| crystal | case | method | remark | result |
|---|---|---|---|---|
| sulfur diffusion along the CSL heterointerface of Ru(0001) and N-terminated TiN(111) | matched at 16:13 surface cells, rotated by 13.9°, TiN strained by 0.3% and 0.3% | DFT-r2SCAN | this method missed its lab check; an idealized interface | activation energy for diffusion along [2-1-10] (including any defect formation energy) 2.42 eV; activation energy for diffusion along [01-10] (including any defect formation energy) 2.42 eV; activation energy in the easiest direction minus the bulk value -0.57 eV; lowest grain-boundary diffusion activation energy relative to bulk, including the segregation energy -2.45 eV |
| Zr diffusion in bulk hcp Ru | - | RPBE | the same calculation in r2SCAN missed its lab check | activation enthalpy of diffusion, including any defect formation enthalpy 4.43 eV |
| N diffusion along the Σ3(112)[1-10] symmetric tilt GB in fcc Cu | - | DFT-PBEsol | the same calculation in r2SCAN missed its lab check | activation energy for diffusion along [1-10] (including any defect formation energy) 0.33 eV; activation energy in the easiest direction minus the bulk value -0.75 eV; lowest grain-boundary diffusion activation energy relative to bulk, including the segregation energy -1.12 eV |
| Zn diffusion in fcc Rh (bulk) | - | DFT-r2SCAN | this method missed its lab check | activation enthalpy of diffusion, including any defect formation enthalpy 3.48 eV |
| Al diffusion along the Σ7 (321)[-111] symmetric tilt grain boundary in bcc Mo | - | DFT-PBEsol | the same calculation in r2SCAN missed its lab check | activation energy for diffusion along [-111] (including any defect formation energy) 1.82 eV; activation energy for diffusion along [1-45] (including any defect formation energy) 3.40 eV; activation energy in the easiest direction minus the bulk value -2.45 eV; lowest grain-boundary diffusion activation energy relative to bulk, including the segregation energy -2.79 eV |
| Re diffusion along the coincidence interface of Mo(110) with Ti-terminated TiN(111) | matched at 14:13 surface cells, rotated by 0.8°, TiN strained by 0.2% and -2.7% | DFT-r2SCAN | this method missed its lab check; an idealized interface | activation energy for diffusion along [-111] (including any defect formation energy) 4.31 eV; activation energy for diffusion along [1-12] (including any defect formation energy) 4.31 eV |
| Au diffusion along the Σ11 (113)[1-10] symmetric tilt grain boundary in fcc Ir | - | DFT-r2SCAN | this method missed its lab check | activation energy for diffusion along [1-10] (including any defect formation energy) 2.71 eV; activation energy for diffusion along [33-2] (including any defect formation energy) 3.69 eV; activation energy in the easiest direction minus the bulk value -1.25 eV; lowest grain-boundary diffusion activation energy relative to bulk, including the segregation energy -1.68 eV |
| Ni diffusion along the Σ9 (221)[1-10] symmetric tilt grain boundary in fcc Al | - | RPBE | the same calculation in r2SCAN missed its lab check | activation energy for diffusion along [1-10] (including any defect formation energy) 0.60 eV; activation energy for diffusion along [11-4] (including any defect formation energy) 1.14 eV; activation energy in the easiest direction minus the bulk value -0.85 eV; lowest grain-boundary diffusion activation energy relative to bulk, including the segregation energy -1.52 eV |
| grain-boundary diffusion of O in the Σ9 (221)[1-10] symmetric tilt boundary of bcc W | - | DFT-r2SCAN | this method missed its lab check | activation energy for diffusion along [1-10] (including any defect formation energy) 1.55 eV; activation energy for diffusion along [11-4] (including any defect formation energy) 1.55 eV; activation energy in the easiest direction minus the bulk value 1.38 eV; lowest grain-boundary diffusion activation energy relative to bulk, including the segregation energy -2.15 eV |
| O diffusion along the coincidence interface of Cu(111) with N-terminated wurtzite AlN(000-1) | matched at 13:9 surface cells, rotated by 13.9°, AlN strained by -2.2% and -2.2% | DFT-r2SCAN | this method missed its lab check; an idealized interface; some host atoms leave their sites in the lowest form; the cell's two interfaces act on each other across the thin layer | activation energy for diffusion along [-101] (including any defect formation energy) 0.41 eV; activation energy for diffusion along [1-21] (including any defect formation energy) 0.41 eV; activation energy in the easiest direction minus the bulk value -0.18 eV; lowest grain-boundary diffusion activation energy relative to bulk, including the segregation energy -1.14 eV |
| Cl diffusion along the coincidence interface of Cu(111) with bcc Ta(110) | matched at 14:10 surface cells, rotated by 10.2°, Ta strained by 3.1% and -2.7% | DFT-r2SCAN | this method missed its lab check; an idealized interface | activation energy for diffusion along [-101] (including any defect formation energy) 2.20 eV; activation energy for diffusion along [1-21] (including any defect formation energy) 2.20 eV; activation energy in the easiest direction minus the bulk value 0.76 eV; lowest grain-boundary diffusion activation energy relative to bulk, including the segregation energy -0.67 eV |
| Mn diffusion along the coincidence interface of Cu(111) with C-terminated 3C-SiC(-1-1-1) | matched at 13:9 surface cells, rotated by 13.9°, SiC strained by -1.4% and -1.4% | DFT-PBEsol | the same calculation in r2SCAN missed its lab check; an idealized interface | activation energy for diffusion along [-101] (including any defect formation energy) 1.57 eV; activation energy for diffusion along [1-21] (including any defect formation energy) 1.57 eV; activation energy in the easiest direction minus the bulk value -0.46 eV; lowest grain-boundary diffusion activation energy relative to bulk, including the segregation energy -1.14 eV |